pristine rhodium (111) substrate, surface Rh atom (bonded to H and 9 Rh, and to Si of the adsorbate; 0.1 Å above the adsorbate-free surface's top heavy atom; one of 6 alike) beside reacted trisilylamine (split into H3NSi3 (on Rh) and 6 × H (on Rh)), coverage 1.01 per nm² by PBEsol ΔSCF on r2SCAN+rVV10 geometries (remark: its lab check passed, but had no case like this; other products may be lower) => core-level Rh 3d5/2 binding energy (from the Fermi level, calibrated to one measured line) 307.05 eV, core-level Rh 3d5/2 binding-energy shift (relative to the substrate's own line) -0.17 eV